DFT results

Mg2In3GaO8 (space group R-3m) by GGA-PBEsol -> zero-frequency electronic refractive index (directional average) 2.002
RuCoAl (space group Cmcm) by LDA -> atomic volume 12.2 Å^3/atom
AsSeCl (space group P3m1), at 3 GPa by PET-MAD-S 1.6+D3(BJ) (machine-learned potential) (remark: without LO-TO splitting) -> top zone-centre optical mode 290 1/cm
Ga7NP6 (space group #119) by GGA-PBEsol -> electron effective mass m* 0.14 m_e
Y2Pt2Cu (space group Immm) by optB88-vdW -> theoretical bandgap energy 0.00 eV
SnZnSe3 (space group #148) by r²SCAN -> electron effective mass m* 0.11 m_e
K2TiTeO6 (space group Fm-3m) by MACE-MPA-0 (machine-learned potential) -> B0 145 GPa
ZnCd4SeTe4 (space group #119) by r²SCAN -> theoretical minimum vertical band gap 1.097 eV
In2Ag2MgSr (space group #164), applied [1-100]–[0001] shear of +3% by GGA-PBEsol -> N(E) within ~0.2 eV of EF 0.428 states/eV per atom, total energy per atom referenced to zero strain 1.150 meV atom⁻¹, shear stress 0.526 GPa
GaTiN2 (space group #160) by r²SCAN -> atomic volume 11.7 Å^3/atom
tetragonal Pt2Si, +2.4% equibiaxial strain in (100), other strain components zero by MS1 -> N(E) within ~0.2 eV of EF 0.249 states/eV per atom, average vF 10.53 10⁵ m/s, total energy per atom referenced to zero strain 25.77 meV atom⁻¹, average in-plane stress (σxx + σyy)/2 (tensile > 0) 10.64 GPa
CuPdLa2 (space group #225) by r²SCAN -> N(E) within ~0.2 eV of EF 0.865 states/eV per atom